B3LYP-D4/C-PCM with no outer waters predicts that [Ru(C₃H₂O₄)₂(H₂O)₂]²⁻ dissolved in water (octahedral, singlet, ligand bound by 4 carboxyl O; ligand, in any protonation state: malonate) has a shortest bond length from Ru to the ligand's carboxyl O of 2.085 Å, a longest bond length from Ru to the ligand's carboxyl O of 2.103 Å and a bond length from Ru to water of 2.181 Å.